Computed values

When rhombohedral MgFe2PdO6 (R3, #146) is calculated with r2SCAN+U, the largest atomic moment is 3.95 μB and the lead of parallel spins over the best other order is -85 meV per magnetic atom.